Simulation summary

With r2SCAN, we obtain for CNb2Si in P6_3/mmc a phonon-limited basal-plane resistivity at 300 K of 24.85 μΩ·cm, a phonon-limited electrical resistivity ρc at 300 K of 12.52 μΩ·cm, an e-ph coupling constant of 0.362 and an electron mean free path (EMFP) at 300 K of 9.114 nm. Calculations on hafnium zirconium nitride (HfZr5N6) in P4/mmm with r2SCAN (remark: doubtful: differences from other cells or methods may come from unequal k-meshes, smearings or other settings) yield a phonon-limited basal-plane resistivity at 300 K of 15.65 μΩ·cm, a phonon-limited electrical resistivity ρc at 300 K of 21.85 μΩ·cm, an e-ph coupling constant of 0.855 and an electron mean free path (EMFP) at 300 K of 4.495 nm. With r2SCAN, we obtain for the Ti-Cu compound Ti5Cu3 in P4/mmm a phonon-limited basal-plane resistivity at 300 K of 38.58 μΩ·cm, a phonon-limited electrical resistivity ρc at 300 K of 49.09 μΩ·cm, an e-ph coupling constant of 0.530 and an electron mean free path (EMFP) at 300 K of 4.752 nm. With r2SCAN, we obtain for titanium arsenide (TiAs) in P6_3/mmc a phonon-limited basal-plane resistivity at 300 K of 33.53 μΩ·cm, a phonon-limited electrical resistivity ρc at 300 K of 46.32 μΩ·cm, an e-ph coupling constant of 0.191 and an electron mean free path (EMFP) at 300 K of 6.684 nm.